Simulation summary

We ran r2SCAN meta-GGA on hydrogen interstitial near the interface between monoclinic ZrO2(001) and amorphous SiO2 (host a-SiO2, depth from interface 1: 0.9 Å, bonded neighbors: 1 O at q = +1, 1 Si at q = -1) (remark: one site in one model; a metastable level in HSE06; includes a wider rearrangement of the stack; the H stays a proton, with its electrons on the stack's own atoms; the same calculation in HSE06 missed its lab check) and found that its ε(0/-1) − E_VBM (monoclinic ZrO2) is 2.37 eV.
We ran B2GP-PLYP-D3(BJ)//ωB97X-D3(BJ) on the gas-phase dissociative electron attachment e⁻ + Zn(NHMe)2 → Zn(NHMe) + NHMe⁻ (remark: not checked against measurements) and found that its thermodynamic threshold energy at 0 K is 2.89 eV.
We ran r²SCAN on r²SCAN+rVV10 geometries on an O atom (in C6H14O3V; bonded to C and V; one of 2 alike) of the adsorbed product of the step O-H* + VO(OiPr)3 → O-VO(OiPr)2* + iPrOH on (101) surface of α-cristobalite SiO2 with a single-silanol density of 4.9 nm⁻² (coverage 0.61 × 10¹⁴ cm⁻²) (remark: the product may have lower forms) and found that its O Bader charge (ground state) is -1.03 e, its Bader charge on O in the core-hole state, including the charge of the hole is -0.65 e, its adsorbate's uptake of Bader electrons in response to core ionisation (overstates the charge transfer) is 0.18 and its spread of initial-state O 1s binding-energy shifts over like sites (maximum minus minimum) is 0.18 eV.
We ran optB88-vdW//r²SCAN+rVV10 on the reaction O-H* + Hf(NO3)4 → O-Hf(NO3)3* + HNO3 on a-HfO2 slab with 6.7 surface OH per nm² (1.19 nm² of surface per supercell) (remark: not checked against measurements; one patch of a glass that a learned potential made) and found that its energy change of reaction from isolated reactants to adsorbed products is -1.71 eV, its overall reaction energy, separated reactants to separated products is -1.32 eV and its by-product desorption energy is 0.39 eV.
We ran rev-vdW-DF2 on SiClCH3* → SiCH3* + Cl* on Co(0001) (remark: not checked against measurements) and found that its reaction energy with each species adsorbed separately is -0.55 eV.
When the formation of CuHCl2 from CuCl and HCl by gas-phase oxidative addition is calculated with transition-state theory with Eckart tunneling on PBE0-D3(BJ)//ωB97X-D3(BJ) (remark: the same calculation in ωB97M-V missed its lab check on rates; needs a change of spin, so may be far slower; may be far slower at low pressure; a path in another spin may be far faster), the triplet-channel log₁₀[k_∞(100 °C)/(cm³ molecule⁻¹ s⁻¹)] is -41.5, the triplet-channel log₁₀[k_∞(200 °C)/(cm³ molecule⁻¹ s⁻¹)] is -35.1, the triplet-channel log₁₀[k_∞(300 °C)/(cm³ molecule⁻¹ s⁻¹)] is -30.9 and the triplet-channel log₁₀[k_∞(400 °C)/(cm³ molecule⁻¹ s⁻¹)] is -27.9.
When an O atom (neighbours Ga at 1.91 Å (which has 5 O), Zn at 1.92 Å (4 O), In at 2.06 Å (5 O); 2.33 Å from the defect) at interstitial H (charge 0; as H on metal; nearest metals Zn at 1.7 Å, Zn at 1.8 Å, In at 2.9 Å, In at 3.3 Å and In at 3.5 Å) in amorphous In-Ga-Zn-O (In:Ga:Zn = 2:1:2) is calculated with HSE06 on r²SCAN geometries (remark: a learned potential made the glass; the structure isn't a minimum in HSE06; this form is never the stable one in HSE06), the one-third of the trace of the ¹⁷O hyperfine tensor is -50.3 MHz, the principal value of A(¹⁷O) with the smallest magnitude is -27.1 MHz, the ¹⁷O HFC tensor principal value of intermediate magnitude is -27.5 MHz and the oxygen-17 principal hyperfine parameter A of largest magnitude is -96.2 MHz.
We ran HSE06 hybrid DFT on a Mn-on-Zn substitution (Mn_Zn) in indium gallium zinc oxide (R3m) (remark: less sure for a partly filled d or f shell; the host's gap may be too narrow; this method missed its lab check) and found that its trap level E_t − E_v (0/1+) is 2.19 eV and its trap depth E_c − E_t (0/1+) is 0.85 eV.
When Cu on In's site in zinc-blende InP (F-43m) (charge -2, no free-carrier scattering, 1e20 defects/cm³, 300 K, relaxation-time approximation) is calculated with PBEsol (partly with r²SCAN force constants) + T-matrix and Boltzmann transport (remark: the same calculation in r2SCAN missed its lab check on dopants that give free carriers; the defect's scattering is probably a little low; the change in the bonds probably reaches beyond the atoms calculated), the frequency below which phonons contribute 50% of κ_L is 1.3 THz and the MFP at the 50% point of the phonon thermal conductivity accumulation function is 550 nm.
We ran PBEsol + non-self-consistent spin-orbit coupling on rescaled r²SCAN geometries on a free-standing 1.09 nm thick (110) film of Ir (Fm-3m) (8 atomic layers, with 9.5 F atoms/nm² adsorbed in an ordered layer on the top face, 300 K, current along [1-10]) (remark: not checked against measurements; functionals differ widely on its moments) and found that its conductance per unit width in the ballistic limit (Fermi energy shifted by -0.2 eV) is 16.0 G₀/nm, its conductance per unit width in the ballistic limit (Fermi energy shifted by -0.1 eV) is 16.3 G₀/nm, its conductance per unit width in the ballistic limit (Fermi energy shifted by +0.1 eV) is 17.8 G₀/nm and its conductance per unit width in the ballistic limit (Fermi energy shifted by +0.2 eV) is 18.2 G₀/nm.
We ran optB88-vdW//rev-vdW-DF2 on WOCl4* → WCl4* + O* on W(110) (remark: the same calculation in rev-vdW-DF2 missed its lab check; it probably has a faster way to split) and found that its reaction barrier measured from the adsorbed reactant is 0.13 eV and its apparent activation energy relative to the gas-phase reactant is -4.51 eV.
When Si_2O≡Si dangling bond near the Si(001)/HfSiO4 interface (0.6 Å into the Si from interface 2, the lower (001) face of Si against HfSiO4, total charge 0, reaction: Si• + H2O → Si-OH + H) is calculated with LC-ωPBE (remark: one path at one site in one model; the bonds that change differ from those named; the released atom ends up bonded, not free; the products have a lower arrangement; not checked against measurements), the reverse reaction barrier is 0.90 eV.
When a Mo-on-Al substitution (Mo_Al) in sapphire (alumina) (minimum-energy configuration at every charge state) is calculated with DD-r²SCAN (remark: the supercell may bias an open shell's anisotropy; not checked against measurements), the sensitivity of the defect formation energy to biaxial tensile strain in the (001) plane, charge state -1, electron chemical potential at the VBM is -435 meV/% and the formation energy strain slope, uniaxial tension ∥ [100], q = -1, E_F − E_VBM = 0 is -153 meV/%.
We ran r²SCAN on r²SCAN+rVV10 geometries on a C atom (in C9H9O3Ru; bonded to 2 H, C and Ru; C-C 1.43 Å, C-Ru 2.23 Å) of the adsorbed product of the step Ru(dmbd)(CO)3 → C9H9O3Ru* + H* (Ru(dmbd)(CO)3 dissociates at a C-H bond of one of the diene's methyls; dmbd = 2,3-dimethylbutadiene) on (2×2)-O/Ru(0001) (0.25 ML, hcp hollow) (coverage 0.99 × 10¹⁴ cm⁻²) (remark: the product may have lower forms) and found that its C Bader charge (ground state) is -0.11 e, its Bader charge on C in the core-hole state, including the charge of the hole is -1.20 e and its adsorbate's uptake of Bader electrons in response to core ionisation (overstates the charge transfer) is 0.81.
We ran HSE06-D3(BJ)//r²SCAN+rVV10 on the reaction SiH3CH3(g) → SiH2CH3* + H* (dissociative adsorption) at two top atoms that surface each other across a trough (bare Si and bare Si) on Si(110) with H termination away from the reaction site (slab model with a 1.25 nm² lateral cell) (remark: r2SCAN+rVV10 missed its lab check on barriers) and found that its forward reaction barrier from the adsorbed state is 0.06 eV, its transition-state energy relative to the separated reactants is -0.34 eV, its activation energy of the reverse reaction is 2.23 eV and its energetic span of the reaction path (largest rise from any state to a later one) is 0.06 eV.
When tetragonal (P42/nmc) HfO2 with Sn on 3.12% of the cation sites and uncompensated vacancies on 3.12% of the O sites (stress-free, one quasi-random Hf31SnO62 cell) is calculated with r2SCAN meta-GGA (remark: the same calculation in r2SCAN+rVV10 missed its lab check; the tetragonal cell is distorted, and is tetragonal only on average; the cell is held, and may deform if free; linear only in small fields; functionals disagree widely), the mean static k value at fixed strain is 29.5, the smallest principal static relative permittivity, strain-clamped is 18.8, the intermediate principal low-frequency dielectric constant at constant strain, ionic plus electronic is 33.0 and the highest principal static relative permittivity at constant strain is 36.7.
When the fragmentation pathway [TaCl3Br]⁺ → TaCl2Br + [Cl]⁺ (gas phase) is calculated with ωB97M-V//ωB97X-D3(BJ) (remark: not checked against measurements; a ground state's spin is unsure), the fragmentation energy at 0 K is 10.23 eV.
We ran rev-vdW-DF2 on r²SCAN+rVV10 geometries on the reaction Si-CH3 + H2 → Si-H + CH4 of one molecule with one Si-CH3 bond in hydrogenated amorphous silicon carbide (SiC:H) with 42% H (modelled as Si40C44H60) (at one 1.86 Å bond picked as typical, with the attacked Si bonded to 4 C, and the leaving C to 3 H and 1 Si at angles of 107°, 113° and 114° to the bond) (remark: barely checked against measurements; the glass is a bond-switching model; other bonds change too; probably about 0.2 eV too low, to judge by coupled cluster on molecules) and found that its transition-state energy relative to the gas-phase molecule and pristine glass is 2.85 eV and its activation energy relative to the molecule's lowest-energy state next to the bond is 2.87 eV.
When N at the Σ17 (530)[001] symmetric tilt grain boundary in bcc Mo (1.15 solute atoms per nm²) is calculated with r2SCAN meta-GGA (remark: this method missed its lab check), the min. E_seg, E(most stable segregation site) − E(most stable site in bulk Mo) is -1.95 eV.
When an Re adatom on suspended graphene with a double vacancy in which 4 of the edge carbons are substituted by O is calculated with rev-vdW-DF2 on r²SCAN+rVV10 geometries (remark: the same calculation in r2SCAN+rVV10 missed its lab check; a lower state that displaces an atom of the sheet isn't counted), the lowest-energy-site energy with respect to an adatom on the pristine monolayer is -2.52 eV.
We ran transition-state theory on rev-vdW-DF2//r²SCAN+rVV10 on the reaction C4H9S* + NH3 → BuSH + NH2* at a full inhibitor layer of butanethiol (bound by BuSH → C4H9S* + ½ H2; 6.1 per nm²) on bare Cu(111) (1.48 nm² cell, gas at 10 Pa) (remark: r2SCAN+rVV10 missed its lab check on layers' densities and losses) and found that its Arrhenius activation energy of the gaseous product's desorption step, 250 °C is 0.61 eV and its log10 of the desorption rate constant of the gaseous product in s⁻¹ at 250 °C is 12.4.
We ran PBE0-D3(BJ)//ωB97X-D3(BJ) on gaseous Fe(CO)3(CNMe) (name: tricarbonyl(methyl isocyanide)iron) (remark: not checked against measurements) and found that its negative-ion vertical detachment energy is 2.55 eV.
We ran PBE0-D3(BJ)//ωB97X-D3(BJ) on dissociative electron ionisation of an isolated H3PO4 molecule into PO(OH)2⁺, neutral OH and 2 outgoing electrons (parent molecule: phosphoric acid) (remark: not checked against measurements) and found that its thermodynamic threshold energy at 0 K is 13.14 eV.
We ran HSE06 on r²SCAN geometries on an ordered alloy with Fe on 1 of 8 Ga sites in GaN (P63mc) (wurtzite structure, neutral Ga7FeN8 cell of symmetry P3m1, in tension along [0001], other stresses relaxed) (remark: not checked against measurements; earlier instabilities weren't tested) and found that its ideal tensile strength estimated at the r2SCAN peak strain is 34.5 GPa.
When MoO(NH3)* dissociation to MoO(NH2)* and H* on the Mo/N termination of β-Mo2N(001) is calculated with rev-vdW-DF2 (remark: this method missed its lab check), the reaction barrier measured from the adsorbed reactant is 0.41 eV.
When the reaction Si-H* + AsH3 → Si-AsH2* + H2 on 2×1 reconstruction of the Si0.5Ge0.5 (100) surface terminated with one hydrogen per dimerized atom (1.22 nm² surface unit cell, gas-phase pressure of 10 Pa) is calculated with transition-state theory on optB88-vdW//r²SCAN+rVV10 (remark: r2SCAN+rVV10 missed its lab check on sticking probabilities; one random arrangement of the alloy; with estimated vibrations), the lg(k/s⁻¹) for the reaction starting from the adsorbed state, 250 °C is -6.1.
We ran DFT (PBEsol) on an adsorbed tantalum cluster of 6 atoms on clean distorted cubic TaN(100) (lowest in energy among the flat-lying isomers) (remark: a soft, vacancy-free slab, unlike the real crystal) and found that its minimum Ta–Ta distance within the cluster is 2.65 Å, its shortest distance to a surface N atom is 2.03 Å, its cluster charge by Bader (QTAIM) partitioning is 1.72 e, its Hirshfeld net spin population N↑ − N↓ of the cluster is 0.0 μB and its E_adh, frozen free-cluster reference (positive = bound) is 23.94 eV.
When O vacancy with 2 added F atoms near the amorphous Al2O3/amorphous InGaZnO4 interface (depth in a-Al2O3 = 2.0 Å, relative to interface 1) is calculated with HSE06 hybrid DFT (remark: one site in one model; shallow levels aren't counted), the most stable charge state over the full E_F range of the a-InGaZnO4 bandgap is 0.00 e.
We ran r²SCAN ΔSCF on a Ga atom (neighbours O at 1.82, 1.83, 1.86 and 1.94 Å; nearest metal In at 2.91 Å; 2.67 Å from the defect) at interstitial H (charge +1; as a hydroxyl; nearest metals Zn at 2.4 Å, In at 2.6 Å, Ga at 2.7 Å, In at 3.1 Å and In at 3.1 Å) in amorphous In-Ga-Zn-O (In:Ga:Zn = 3:1:1) (remark: not checked against measurements; a learned potential made the glass; without the cell's charged background, about 0.2 eV higher per unit of positive charge) and found that its Ga 2p core-level shift (CLS) from the mean Ga binding energy in the pristine film is 0.27 eV.
When the Σ13 (111) twist grain boundary in fcc Al is calculated with r2SCAN meta-GGA (remark: not checked against measurements), the work of separation relative to the crystal's relaxed free surfaces is 1.55 J m-2 and the ideal work of cleavage of the bulk crystal on the GB planes is 1.87 J m-2.
When the etch step (*N)2(*NH)Zr(NH2) + HCl(g) → (*N)2(*NH)ZrCl + NH3(g) (HCl replacing NH2; Zr in place of the reacting Si atom; the site also has a dative bond to *NH) on β-Si3N4(0001) with 6.0 NH2 and 6.0 NH per nm² (1.50 nm² cell) is calculated with r²SCAN+rVV10 (remark: this method missed its lab check on barriers; a barrierless path may exist; a higher saddle may lie on the way; the saddle covers only a later part of the step; the saddle covers only part of the step; the saddle may be that of another motion), the reverse barrier from the adsorbed products is 0.22 eV.
We ran ωB97M-V//PBE0-D3(BJ) on gaseous Ru(hfac)2(CO)2 (hfac: hexafluoroacetylacetonate) and found that its spin multiplicity (2S + 1) of the lowest-energy spin state is 1.